DFT results

| crystal | space group | case | method | result |
|---|---|---|---|---|
| Fe3Pt4Ni2 | C2/m | - | DFT (r2SCAN) | unit-cell parameter a 8.295 Å; b-axis length 3.831 Å; unit cell dimension c 7.952 Å; ρ 14.67 g/cm3; average nearest-neighbour interatomic distance 2.587 Å; β (conventional cell) 107.4 degrees |
| AlFe2Zn | I4/mmm, tetragonal | - | DFT (r2SCAN) | unit-cell parameter a 3.633 Å; unit cell dimension c 7.713 Å |
| AlISe | C2/m, monoclinic | Se-site P (PSe), 1 in 12 | r2SCAN+D3(BJ) | unit-cell parameter a 15.13 Å; b-axis length 3.853 Å; unit cell dimension c 7.187 Å; doped-site bond distance d_avg, averaged over the 3 nearest neighbours 2.316 Å; change in average atomic volume -0.867 % |
| MgFeF4 | C2/c | - | DFT (r2SCAN) | unit-cell parameter a 6.850 Å; b-axis length 10.85 Å; unit cell dimension c 4.913 Å |